Calculated properties

When VSe4Br in #15 is calculated with r2SCAN+rVV10, the electron mass (at 3° from c) is 0.83 m_e, the electron mass (along b) is 5.0 m_e and the electron mass (at 3° from the normal to the bc plane) is 8.6 m_e.
When Bi2(SO4)3 in R-3c is calculated with r²SCAN, the electron mass (in the ab plane) is 0.77 m_e and the electron mass (along c) is 0.73 m_e.
We ran r²SCAN on RbPdF5 in Imma and found that its electron mass (along a) is 0.58 m_e, its electron mass (along b) is 15 m_e and its electron mass (along c) is 25 m_e.
We ran r²SCAN on CsK3Zn2H8 in P-3m1 and found that its electron mass (in the ab plane) is 0.80 m_e and its electron mass (along c) is 1.1 m_e.
We ran r²SCAN on Ti2Ca5N6 in #2 and found that its electron mass (at 23° from the normal to the ab plane) is 0.57 m_e, its electron mass (at 16° from [1−10]) is 1.0 m_e and its electron mass (at 23° from [110]) is 1.1 m_e.
When CuY4LiO8 in #65 is calculated with r²SCAN, the electron mass (along a) is 1.0 m_e and the electron mass (along c) is 1.0 m_e.
We ran r2SCAN+rVV10 on magnesium tetrachloroaluminate in #15 and found that its electron mass (at 10° from c) is 0.40 m_e, its electron mass (along b) is 0.47 m_e and its electron mass (at 10° from the normal to the bc plane) is 0.57 m_e.
We ran r2SCAN+U+rVV10 on Mg3VI8 in R-3m and found that its electron mass (in the ab plane) is 1.8 m_e and its electron mass (along c) is 2.3 m_e.
We ran r2SCAN+rVV10 on orthorhombic Bi5O7I and found that its electron mass (along b) is 0.77 m_e, its electron mass (along a) is 1.1 m_e and its electron mass (along c) is 1.3 m_e.
We ran r²SCAN on Re3Tl2S6 in #15 and found that its electron mass (at 22° from c) is 0.89 m_e, its electron mass (at 13° from [101]) is 1.7 m_e and its electron mass (along b) is 5.3 m_e.
When Sr(ClO4)2·4H2O in P-1 is calculated with r2SCAN+rVV10, the electron mass (at 7° from c) is 0.53 m_e, the electron mass (at 5° from [1−10]) is 0.58 m_e and the electron mass (at 13° from [110]) is 0.61 m_e.
We ran r2SCAN+rVV10 on yttrium(III) telluride in #11 and found that its electron mass (along b) is 0.32 m_e, its electron mass (at 2° from a) is 0.72 m_e and its electron mass (at 2° from the normal to the ab plane) is 5.1 m_e.
We ran r²SCAN on Sn2CuBa2F14 in #15 and found that its electron mass (along b) is 8.2 m_e.
We ran r2SCAN+U on clinopyroxene FeLiSi2O6 in #15 and found that its electron mass (along c) is 9.1 m_e.
When InBa2SbTe5 in #36 is calculated with r2SCAN+rVV10, the electron mass (along a) is 0.14 m_e, the electron mass (along c) is 0.25 m_e and the electron mass (along b) is 0.49 m_e.
When PbCa3Po4 in #47 is calculated with r2SCAN+rVV10, the electron mass (along b) is 0.048 m_e, the electron mass (along a) is 1.6 m_e and the electron mass (along c) is 5.8 m_e.
When Pa2KO5F in #123 is calculated with r²SCAN, the electron mass (in the ab plane) is 9.9 m_e and the electron mass (along c) is 14 m_e.
We ran r2SCAN+rVV10 on C18H16O6 in #2 and found that its electron mass (at 2° from a) is 1.8 m_e, its electron mass (at 5° from the normal to the ac plane) is 13 m_e and its electron mass (at 2° from the normal to the ab plane) is 48 m_e.
We ran r2SCAN+rVV10 on CsBBr4 in #63 and found that its electron mass (along b) is 1.5 m_e, its electron mass (along a) is 2.1 m_e and its electron mass (along c) is 2.5 m_e.
We ran r2SCAN+U+rVV10 on RbBiMn2Cl8 in P-1 and found that its electron mass (at 3° from [1−10]) is 0.97 m_e, its electron mass (at 13° from [111]) is 5.2 m_e and its electron mass (at 8° from [11−1]) is 18 m_e.
We ran r2SCAN+U on NiMn2O4 in P1 and found that its electron mass (at 8° from [110]) is 1.1 m_e, its electron mass (at 5° from [1−10]) is 1.4 m_e and its electron mass (at 8° from the normal to the ab plane) is 5.5 m_e.
We ran r²SCAN on Cs2H6TeO6Cl2 in #14 and found that its electron mass (at 2° from c) is 0.85 m_e, its electron mass (along b) is 0.95 m_e and its electron mass (at 2° from the normal to the bc plane) is 0.98 m_e.
We ran r²SCAN on MoTaBa2N5 in #36 and found that its electron mass (along a) is 0.49 m_e, its electron mass (along c) is 8.4 m_e and its electron mass (along b) is 21 m_e.
We ran r²SCAN on SrNbO2N in I4/mcm and found that its electron mass (in the ab plane) is 0.40 m_e and its electron mass (along c) is 0.90 m_e.
We ran r2SCAN+U on Cs2V4O9 in I-42d and found that its electron mass (in the ab plane) is 29 m_e.
When hafnium titanate in #65 is calculated with r²SCAN, the electron mass (along c) is 0.91 m_e, the electron mass (along b) is 1.2 m_e and the electron mass (along a) is 2.0 m_e.
When ZnMgTe2 in #156 is calculated with r2SCAN+rVV10, the electron mass (in the ab plane) is 0.13 m_e and the electron mass (along c) is 0.23 m_e.
When FeHCl4 in P21/m is calculated with r2SCAN+U+rVV10, the electron mass (at 2° from a) is 20 m_e and the electron mass (along b) is 27 m_e.
When CaGaF5 in C2/c is calculated with r²SCAN, the electron mass (along c) is 0.59 m_e, the electron mass (normal to the bc plane) is 0.62 m_e and the electron mass (along b) is 0.62 m_e.
We ran r²SCAN on Ca3ThPu2N6 in C2/m and found that its electron mass (at 16° from [101]) is 4.1 m_e, its electron mass (along b) is 4.8 m_e and its electron mass (at 26° from [10−1]) is 13 m_e.
When GaBi25O39 in #1 is calculated with r²SCAN, the electron mass (at 10° from [1−1−1]) is 0.78 m_e, the electron mass (at 20° from the normal to the bc plane) is 1.0 m_e and the electron mass (at 27° from [01−1]) is 1.1 m_e.
When KFe2O6 in #2 is calculated with r2SCAN+U, the electron mass (at 2° from [1−11]) is 3.0 m_e, the electron mass (at 15° from [110]) is 13 m_e and the electron mass (at 9° from [1−1−1]) is 19 m_e.